- CsBe6Si9P15 [Cmcm, no. 63]: r²SCAN+rVV10 net moment 0.00 μB/atom
- Pb3O2(OH)2 [I-4, no. 82]: vdW-DF-cx net moment 0.00 μB/atom
- TiTaN [P2_1/m, no. 11]: DFT (r2SCAN) net moment 0.00 μB/atom
- Y2IrGe2 [C2/m, no. 12]: DFT (r2SCAN) net moment 0.00 μB/atom
- Pd2Cu9Au2Zn3Sb2 [P-3m1, no. 164]: DFT (r2SCAN) net moment 0.00 μB/atom
- CuMo2O6 [P-1, no. 2]: DFT (r2SCAN) net moment 0.00 μB/atom
- La4O5(O2) [Iba2, no. 45]: DFT (r2SCAN) net moment 0.00 μB/atom
- beta-tricadmium tellurate: DFT (r2SCAN) net moment 0.00 μB/atom
- kesterite Ag2ZnGeS4 [I-4]: DFT (r2SCAN) net moment 0.00 μB/atom
- CsRb2Ga6Ge7As4 [F-43m, no. 216]: r²SCAN+rVV10 net moment 0.00 μB/atom
- Ta2Ir3Zn2 [I4/mmm, no. 139]: DFT (r2SCAN) net moment 0.00 μB/atom
- ordered W0.5Mo0.5Te2 [P-6m2, no. 187]: r²SCAN+rVV10 net moment 0.00 μB/atom
- Ir8Pd3Hg4Ga3Al6 [Pmm2, no. 25]: DFT (r2SCAN) net moment 0.00 μB/atom
- Co2ZnGa [I4/mmm, no. 139]: DFT (r2SCAN) net moment 0.00 μB/atom
- YBiTiO6 [P312]: r²SCAN+rVV10 net moment 0.00 μB/atom
- Si2Te3Se [I-4]: DFT (r2SCAN) net moment 0.00 μB/atom
- PtSnS [Pca2_1, no. 29]: r²SCAN+rVV10 net moment 0.00 μB/atom
- LiCrSiO4 [Pnma]: hybrid DFT (HSE06) (remark: the magnetic order is undecided) net moment 0.00 μB/atom
- PbPdTe2F2 [R-3m, no. 166]: DFT (r2SCAN) net moment 0.00 μB/atom
- LaN [P4/nmm]: vdW-DF3-opt2 net moment 0.00 μB/atom
- Mg5Cd24SnSe30 [P1, no. 1]: HSEsol net moment 0.00 μB/atom
- SrCuGa [Pnma, no. 62]: DFT (r2SCAN) net moment 0.00 μB/atom
- Cs2Th2As3 [R-3m, no. 166]: rev-vdW-DF2 net moment 0.00 μB/atom
- In3W4Se11 [P321, no. 150]: vdW-DF3-opt2 net moment 0.00 μB/atom
- Mg2GaSbO6 [R3, no. 146]: hybrid DFT (HSE06) net moment 0.00 μB/atom
- Mg24Zn4CrV3O32 [Fmmm, no. 69]: r²SCAN+U net moment 0.00 μB/atom
- beta-PbO2 [P42/mnm]: hybrid DFT (HSE06) net moment 0.00 μB/atom
- Na5TlC12(BH4)2 [P-3m1, no. 164]: r²SCAN+rVV10 net moment 0.00 μB/atom
- Ga2AlN3 [Imm2]: r²SCAN+rVV10 net moment 0.00 μB/atom
- Nb6In3C4 [P6_3/mmc, no. 194]: DFT (r2SCAN) net moment 0.00 μB/atom
- Cu34Ga11Al6 [R3m, no. 160]: DFT (PBEsol) net moment 0.00 μB/atom
- Ca4GdCdTh3Br23 [Pm, no. 6]: r²SCAN+rVV10 (remark: the magnetic order is undecided) net moment 0.22 μB/atom